DFT results

| Crystal | System | Functional | Remark | VBM weight on layer 6 from the bottom [%] | CBM at M vs. vacuum (top surface) [eV] | Projected weight of the lowest-energy conduction band state on layer 1 from the bottom [%] | Projected weight of the lowest-energy conduction band state on layer 2 from the bottom [%] | Projected weight of the lowest-energy conduction band state on layer 3 from the bottom [%] | Projected weight of the lowest-energy conduction band state on layer 4 from the bottom [%] |
|---|---|---|---|---|---|---|---|---|---|
| 6-layer stack of BN in Ab Bc Ca Bc Ca Ab stacking | sites lettered from the bottom, anions in capitals | r2SCAN+rVV10 | not checked against measurements | 0.00 | -1.040 | 1 | 2 | 14 | 22 |